LaH2F [P6/mmm] was studied in AM05, where its calculated VBM–CBM gap equals 2.4 eV.
Within HSEsol, HfVTe4 [P2/m] is found to have a calculated VBM–CBM gap of 0.0 eV.
The (010) surface of brannerite-type CdV2O6 [C2/m] (7.1 Å film) was studied in DFT (PBEsol), where its calculated VBM–CBM gap equals 2.3 eV.
Within DFT (PBEsol), a (001) film of TaNiB2 (about 8 Å thick, with Pd for the outermost Ni) is found to have a calculated VBM–CBM gap of 0.0 eV.
Within DFT (PBE), the (100) surface of Na2PdAs2 [Cmcm] (9.0 Å film) is found to have a calculated VBM–CBM gap of 0.0 eV.
Within PBE+D3, RbKCd2Cl6 [P4/mmm] is found to have a calculated VBM–CBM gap of 1.8 eV.
A freestanding sheet of CdBiO2Cl [P2_1/m] (2 layers) was studied in HSE06@PBE, where its calculated VBM–CBM gap equals 4.1 eV.
Within HSEsol, the (11-20) surface of ordered AlP0.5As0.5 [R3m] (9.9 Å film) is found to have a calculated VBM–CBM gap of 1.5 eV.